Ta2WCN2 (space group P-6m2) by r2SCAN meta-GGA -> calculated band gap 0.00 eV